## Mg₂NiAl (P6₃/mmc), uniaxial ε_[1-100] = +1.5%, ε⊥ = 0
PBEsol+DMFT results
largest lasting magnetic moment of any d shell in the paramagnetic regime: 0.026 μ_B
max. d-shell μ_inst: 0.904 μ_B
quasiparticle mass enhancement 1/Z: 1.072